{"compound": "aqueous [Ce(SO4)(OH)(H2O)6]", "system": "dodecahedral, doublet, ligand bound by 1 sulfuryl O; ligand, in any protonation state: sulfate", "method": "ωB97M-V/SMD//B3LYP-D4 with no outer waters", "Wiberg bond order from Ce to the ligand's sulfuryl O": 0.41, "WBI(Ce–OH)": 0.84, "lowest Ce–O(H2O) WBI": 0.23, "greatest Ce–Ow Wiberg index among the water ligands": 0.27}